First-principles data

[r2SCAN] 4H-SiC, substitutional Be impurity at the Si site complexed with a substitutional Cl impurity at the C site, hexagonal (h) C site and quasicubic (k) Si site, spin moment 0 μB (q = +1) and 1 μB (q = 0), metastable at q = +1 (remark: depends on the cell's size; such values missed their lab check): emission width at 0 K (hole capture at charge 0) = 0.47 eV